Simulation summary

Q: What does DFT (PBEsol) give for the (11-20) surface of SrHfSb2 (space group R-3m) (8.4 Å film)?
A: The E$_{surf}$ is 0.8 J m⁻².

Task: estimate the hybrid DFT (HSE06) result for the (100) surface of Mg2Zn3Al2 (space group C2/m) (9.1 Å film) (remark: doubtful: it includes the strain energy of another functional's geometry).
Answer: E$_{surf}$ 0.7 J m⁻²

Q: What does r2SCAN+D4 give for the (10$\bar{1}$0) Cu$_{5}$Al surface (space group P$\bar{6}$2m, #189) (d$_{slab}$ = 15.3 Å)?
A: The E$_{surf}$ is 2.2 J m⁻².

Task: estimate the DFT (r2SCAN) result for the (11-20) surface of SrCaF2 (space group R-3m) (12.3 Å film).
Answer: E$_{surf}$ 0.5 J m⁻²

Q: What does PET-OMat-S (machine-learned potential) give for the (001) Hf$_{5}$C$_{4}$N surface (space group I4/m, #87) (d$_{slab}$ = 9.2 Å)?
A: The E$_{surf}$ is 1.6 J m⁻².

Q: What does hybrid DFT (HSE06) give for the (110) PbSn$_{2}$S$_{2}$Se surface (space group Cmc2$_{1}$, #36) (d$_{slab}$ = 11.3 Å) (remark: doubtful: the cell's symmetry or starting geometry may have kept it from a lower structure)?
A: The E$_{surf}$ is 0.0 J m⁻².

Q: What does SevenNet-l3i5 (machine-learned potential) give for the (11$\bar{2}$0) CaTlSbCl$_{6}$ surface (space group P312, #149) (d$_{slab}$ = 7.0 Å)?
A: The E$_{surf}$ is 0.1 J m⁻².

Q: What does optB88-vdW give for the (100) CoPtNi$_{2}$ surface (space group I4/mmm, #139) (d$_{slab}$ = 9.0 Å) (remark: doubtful: it includes the strain energy of another functional's geometry)?
A: The E$_{surf}$ is 2.5 J m⁻².

Task: estimate the DFT (PBEsol) result for the (010) surface of silicon carbide (SiC) (space group Cm, #8) (d$_{slab}$ = 5.9 Å).
Answer: E$_{surf}$ 1.0 J m⁻²
As measured, SiC (hexagonal, P63mc) has a mean surface energy of 3 J/m².

Task: estimate the r2SCAN+rVV10 result for the (001) IrNiSi surface (space group P4/nmm, #129) (d$_{slab}$ = 11.9 Å) (remark: doubtful: it includes the strain energy of another functional's geometry).
Answer: E$_{surf}$ 2.7 J m⁻²

Task: estimate the r2SCAN+SOC result for the (001) surface of AgAuCuSn (space group P21/m) (10.4 Å film) (remark: doubtful: it includes the strain energy of another functional's geometry).
Answer: E$_{surf}$ 0.6 J m⁻²

Q: What does HSE03 give for the (010) surface of PtNi2Cu3 (space group Cm) (7.8 Å film) (remark: doubtful: it includes the strain energy of another functional's geometry)?
A: The E$_{surf}$ is 1.0 J m⁻².

Task: estimate the DFT (PBEsol) result for the (10$\bar{1}$1) Eu$_{2}$O$_{2}$S surface (space group P$\bar{3}$m1, #164) (d$_{slab}$ = 8.9 Å).
Answer: E$_{surf}$ 1.3 J m⁻²

Task: estimate the DFT (r2SCAN) result for the (100) NiAsO$_{4}$ surface (space group I4$_{1}$md, #109) (d$_{slab}$ = 9.3 Å).
Answer: E$_{surf}$ 0.7 J m⁻²

Q: What does WC give for the (11$\bar{2}$0) Co$_{3}$Ag surface (space group P$\bar{6}$m2, #187) (d$_{slab}$ = 6.4 Å) (remark: doubtful: it includes the strain energy of another functional's geometry)?
A: The E$_{surf}$ is 2.4 J m⁻².

Task: estimate the DFT (r2SCAN) result for the (11$\bar{2}$0) In$_{2}$Al$_{2}$P$_{3}$As surface (space group P3m1, #156) (d$_{slab}$ = 10.1 Å).
Answer: E$_{surf}$ 0.7 J m⁻²

Task: estimate the optPBE-vdW result for the (001) SrH$_{4}$N$_{2}$ surface (space group I4$_{1}$/amd, #141) (d$_{slab}$ = 8.2 Å).
Answer: E$_{surf}$ 0.5 J m⁻²

Q: What does DFT (PBEsol) give for the (100) surface of SrRuRhSi2 (space group I-4m2) (6.2 Å film)?
A: The E$_{surf}$ is 1.9 J m⁻².

Task: estimate the HISS result for the (001) Co$_{2}$Pt$_{3}$Ni$_{4}$ surface (space group C2/m, #12) (d$_{slab}$ = 11.1 Å) (remark: doubtful: it includes the strain energy of another functional's geometry).
Answer: E$_{surf}$ 1.6 J m⁻²

Task: estimate the DFT (PBEsol) result for the (110) surface of Pt5Pd (space group P4/mmm) (7.8 Å film).
Answer: E$_{surf}$ 2.2 J m⁻²

Task: estimate the HISS result for the (001) Ag$_{2}$Te$_{3}$ surface (space group Immm, #71) (d$_{slab}$ = 9.9 Å) (remark: doubtful: it includes the strain energy of another functional's geometry).
Answer: E$_{surf}$ 0.2 J m⁻²

Q: What does hybrid DFT (HSE06) give for the (11$\bar{2}$0) Ti$_{2}$AgCu$_{3}$ surface (space group P3m1, #156) (d$_{slab}$ = 5.4 Å) (remark: doubtful: it includes the strain energy of another functional's geometry)?
A: The E$_{surf}$ is 1.4 J m⁻².

Q: What does MACE-MPA-0 (machine-learned potential) give for the (110) ScTiCu$_{4}$Al$_{2}$ surface (space group I4$_{1}$/amd, #141) (d$_{slab}$ = 10.7 Å)?
A: The E$_{surf}$ is 1.6 J m⁻².

Task: estimate the DFT (r2SCAN) result for the (001) NbVMo$_{3}$ surface (space group Cmcm, #63) (d$_{slab}$ = 8.8 Å).
Answer: E$_{surf}$ 2.8 J m⁻²

Task: estimate the DFT (r2SCAN) result for the (110) LaPt$_{3}$Al$_{2}$ surface (space group Cmcm, #63) (d$_{slab}$ = 6.3 Å).
Answer: E$_{surf}$ 1.6 J m⁻²

Q: What does hybrid DFT (HSE06) give for the (010) In$_{2}$GaAlS$_{6}$ surface (space group C2/c, #15) (d$_{slab}$ = 7.8 Å)?
A: The E$_{surf}$ is 0.2 J m⁻².

Q: What does TM give for the (11$\bar{2}$0) YCuSi surface (space group P$\bar{6}$m2, #187) (d$_{slab}$ = 12.2 Å) (remark: doubtful: it includes the strain energy of another functional's geometry)?
A: The E$_{surf}$ is 1.9 J m⁻².

Task: estimate the SevenNet-0 (machine-learned potential) result for the (11$\bar{2}$0) La$_{2}$ZnPtO$_{6}$ surface (space group R$\bar{3}$, #148) (d$_{slab}$ = 8.5 Å).
Answer: E$_{surf}$ 0.9 J m⁻²

Task: estimate the hybrid DFT (HSE06) result for the (001) Pb$_{2}$HgS$_{3}$ surface (space group C2/m, #12) (d$_{slab}$ = 12.0 Å).
Answer: E$_{surf}$ 0.1 J m⁻²

Task: estimate the MACE-MPA-0 (machine-learned potential) result for the (11$\bar{2}$0) K$_{2}$CuIrH$_{6}$ surface (space group P$\bar{3}$m1, #164) (d$_{slab}$ = 11.3 Å).
Answer: E$_{surf}$ 0.3 J m⁻²

Q: What does PET-OMAD-S (machine-learned potential) give for the (010) BaCaCdAsBi surface (space group Cmc2$_{1}$, #36) (d$_{slab}$ = 9.3 Å)?
A: The E$_{surf}$ is 0.4 J m⁻².

Task: estimate the sX-LDA result for the (11$\bar{2}$0) B$_{2}$PSb surface (space group R3m, #160) (d$_{slab}$ = 3.5 Å) (remark: doubtful: it includes the strain energy of another functional's geometry).
Answer: E$_{surf}$ 1.0 J m⁻²